DFT results

## α-quartz SiO2(0001) with 9.7 geminal silanols per nm², N atom (in C12H33N4Zr; bonded to H, 2 C and Zr; donating an H bond to O) of reacted Zr(NEtMe)4 (turned into C12H33N4Zr (with H from the slab, on O)), coverage 0.70 per nm²
r²SCAN on r²SCAN+rVV10 geometries results
remark: other products may be lower
Bader effective charge of nitrogen in the ground state: -1.22 e
N Bader charge (core-hole state, incl. hole charge): -1.21 e
Bader electron gain ΔN of the adsorbate in response to core ionization (overestimates the transferred charge): 0.08